First-principles data

Compound, Symmetry, Functional, Average Tl Bader charge [e], Average Se Bader charge [e], Average S Bader charge [e], Average F Bader charge [e]
Tl6SeSF2, P1, r2SCAN+rVV10, 0.58, -0.88, -0.97, -0.81